First-principles data

Calculations on the (100) surface of SrAu2Al2 (P4/nmm) (6.7 Å film) with PBEsol yield an electron work function of 3.57 eV.
With r2SCAN, we obtain for Ti₂In₂N (10-11) (R-3m, #166) (8.1-Å-thick slab) an electron work function of 3.53 eV.
Calculations on a film, in (11-20) orientation, of Y₂PtTe (ca. 10 Å thick, in the ordered crystal's own setting) with LDA yield an electron work function of 3.36 eV.
Calculations on PtAgCu₂ (110) (P4/mmm, #123) (5.9-Å-thick slab) with r2SCAN yield an electron work function of 4.88 eV.
Calculations on Hf₂Ni₃CuAl₂ (11-20) (P3m1, #156) (4.1-Å-thick slab) with HSE12s yield an electron work function of 4.30 eV.
Calculations on the (101) surface of RuCu2Al3 (P4/mmm) (14.2 Å film) with HSE06 yield an electron work function of 4.46 eV.
With HSE06, we obtain for MgZn2-type KNa₂ (10-10) (12.7-Å-thick slab) an electron work function of 2.42 eV.
With optPBE-vdW, we obtain for Co₃PtPd (11-20) (R3m, #160) (6.6-Å-thick slab) an electron work function of 4.87 eV.